Simulation summary

crystal; method; shortest Fe-C bond length (center to ligand) [angstrom]; longest iron-carbon distance from centre to ligand [angstrom]; Fe-L bond length (L bound through N) [angstrom]; central Fe atomic charge from intrinsic atomic orbitals [e]; Bader charge of the central Fe atom [e]
gaseous Fe(CO)4(NH3); PBE0-D3(BJ); 1.755; 1.786; 2.068; 0.54; 0.77